DFT-r2SCAN gives hexagonal AuCuN2Ti4 (P-6m2, #187) a plasma frequency of 2.76 eV, a rms Fermi velocity of 3.24 ×10⁵ m/s, a resistivity times mean free path of 22.6 ×10⁻¹⁶ Ω m², a lowest plasma frequency of 1.62 eV, a highest plasma frequency of 3.18 eV and a resistivity times mean free path along best axis of 17.8 ×10⁻¹⁶ Ω m².

DFT-r2SCAN gives tetragonal Al2CaNi2 (P4/nmm, #129) a formation energy of -0.41 eV/atom.

DFT-r2SCAN predicts that tetragonal Pt3W (I4/mmm, #139) has a plasma frequency of 5.07 eV, a rms Fermi velocity of 4.68 ×10⁵ m/s, a resistivity times mean free path of 9.77 ×10⁻¹⁶ Ω m², a lowest plasma frequency of 3.89 eV, a highest plasma frequency of 5.56 eV and a resistivity times mean free path along best axis of 8.14 ×10⁻¹⁶ Ω m².

DFT-r2SCAN predicts that tetragonal AuRu2Y3 (P4/mmm, #123) has an absorption of a small sphere in water (400 to 700 nm) of 21 μm²/μm³ and an absorption of a small sphere in water (700 to 1350 nm) of 5.9 μm²/μm³.

DFT-r2SCAN gives Hf2Nb4C3As3 (C2/c) a states at the Fermi level of 0.25 per eV per atom.

DFT-r2SCAN gives tetragonal CuIn4Ir (I4/mcm, #140) a nearest neighbours (Ir–Cu) of 2.76 Å and a nearest neighbours (Ir–In) of 2.78 Å.

DFT-r2SCAN gives CaIrO4 (P21) (remark: metallic, and in good metals electrons carry most of the heat) a bulk over shear modulus of 1.98, a longitudinal sound speed of 5.41 km/s, a transverse sound speed of 2.97 km/s, a mean sound speed of 3.31 km/s, a Debye temperature of 428 K and a minimum lattice thermal conductivity of 1.2 W/(m K).

r2SCAN+rVV10 predicts that triclinic F2N2O4Xe (P-1, #2) has an energy above hull of 106 meV/atom, a cohesive energy of 2.91 eV/atom, a density of 3.18 g/cm³ and a formation energy with spin-orbit coupling of -0.393 eV/atom.

r2SCAN+rVV10 gives orthorhombic Br2FTm (Immm, #71) (remark: 4f levels left out) an energy above hull of 35 meV/atom and a density of 5.32 g/cm³.

r2SCAN+U predicts that orthorhombic BaCoO6Se2 (Pnma, #62) has a mean Bader charge (Ba) of 1.69 e, a mean Bader charge (Co) of 1.45 e, a mean Bader charge (Se) of 2.00 e and a mean Bader charge (O) of -1.19 e.

r2SCAN+U gives trigonal AgCrMo2O8 (P-3m1, #164) an electron density of states mass of 3.4 m_e, an effective density of conduction states at 300 K of 1.5e+20 per cm³, a distance to the next conduction band of its spin of 0.00 eV, a hole mass of 4.6 m_e, a hole density of states mass of 5.6 m_e and an effective density of valence states at 300 K of 3.3e+20 per cm³.

DFT-r2SCAN predicts that Sc2RhPtAl4 (Amm2) (remark: metallic, and in good metals electrons carry most of the heat) has a bulk over shear modulus of 2.12, a longitudinal sound speed of 5.70 km/s, a transverse sound speed of 3.07 km/s, a mean sound speed of 3.42 km/s, a Debye temperature of 395 K and a minimum lattice thermal conductivity of 0.99 W/(m K).

DFT-r2SCAN gives orthorhombic TaZr3 (Cmcm, #63) a resistivity times mean free path along worst axis of 16.1 ×10⁻¹⁶ Ω m².

DFT-HSE06 gives orthorhombic GdITe (Pmmn, #59) a calculated least direct gap of 2.15 eV and a calculated band gap with spin-orbit coupling of 1.88 eV.

r2SCAN+U gives triclinic CaO7P2V (P-1, #2) a bulk over shear modulus of 1.65, a longitudinal sound speed of 6.51 km/s, a transverse sound speed of 3.77 km/s, a mean sound speed of 4.18 km/s, a Debye temperature of 550 K and a minimum lattice thermal conductivity of 1.5 W/(m K).

r2SCAN+rVV10 predicts that monoclinic Cs3EuP2S8 (P2_1, #4) has an electrons per atom (filled shells, S 3p) of 4.7 and a band centre from the Fermi level (filled shells, S 3p) of -2.08 eV.